DFT results

We ran PET-OMat-S (machine-learned potential) on PbCdSSe in Pmm2 and found that its heat of formation is -0.5 eV/atom.

We ran GGA-PBE on ordered Li₀.₅Na₀.₅TaO₃ in R3, #146 and found that its direction-averaged hole mass mh (harmonic mean) is 2.788 m_e.

We ran GW (G₀W₀@PBE) on α-HgI2 in P42/nmc and found that its calculated band gap is 2.0 eV. Experiment gives it a band gap of 2.1 eV (red tetragonal, 300 K).

When Cs2SnI6 in Fm-3m (+1% biaxial strain in the (110) plane) is calculated with GGA-PBE, the ρ is 4.300 g/cm3, the mean nearest-neighbour (NN) spacing is 3.205 Å, the shortest center-to-vertex distance in the I coordination polyhedron is 2.911 Å, the distance from iodine to the furthest atom in its first coordination sphere is 2.915 Å and the out-of-plane strain ε⊥ for the (110) orientation is -0.650 %.

We ran GGA-PBE on PbTi2SnO6 in P4/mmm (at 3 GPa) (remark: doubtful) and found that its conduction-band effective mass is 0.67 m_e.

When ordered MgGe₀.₅Si₀.₅O₃ in R3, #146 is calculated with DFT-LDA (remark: doubtful: it includes the strain energy of another functional's geometry), the heat of formation is -2.8 eV/atom.

When AlGa₅P₃Sb₃ in R3, #146 is calculated with GGA-PBE, the mean atomic volume is 26 Å³/atom.

When YInB2N4 in Cm is calculated with vdW-DF2, the conduction-band effective mass is 0.47 m_e.

When WGeSi in I4mm, #107 (-3% (001) biaxial strain) is calculated with GGA-PBE, the DOS within ~0.2 eV of EF is 0.214 states/eV per atom, the avg. Fermi velocity vF is 4.949 10⁵ m/s, the strain energy per atom is 39.69 meV per atom and the average in-plane stress (tensile positive) is -15.15 GPa.

We ran GGA-PBEsol on Al₃CuRu₄Nb₂ in Amm2, #38 (-0.8% (010) biaxial strain) and found that its mean atomic volume is 14 Å³/atom.

We ran GGA-PBEsol on Pb₃Se₂Te in P-3m1, #164 (+1.5% equibiaxial strain in (0001), other strain components zero) (remark: without LO-TO splitting) and found that its highest phonon wavenumber at q = 0 (without LO–TO splitting) is 136 cm^-1.

When Al₂Hf₄CO in P-3m1, #164 is calculated with MACE-MPA-0 (machine-learned potential), the bulk modulus B0 is 139 GPa.